BaAgCuSb2 (space group P4/nmm), (100) surface, 4.7 Å film by HISS -> vacuum work function 3.86 eV
TaWCr2 intermetallic (space group Fm-3m), (110) surface, thickness t = 6.4 Å by MGGAC -> vacuum work function 4.96 eV
Ti4MnIr intermetallic, slab model of the (110) surface, thickness ~8 Å, Cu replacing the outermost Ir atoms by HSE06 -> vacuum work function 4.18 eV
ordered RuGe0.5Si0.5(110) slab (space group Fm-3m), thickness t = 8.4 Å by WC -> vacuum work function 4.91 eV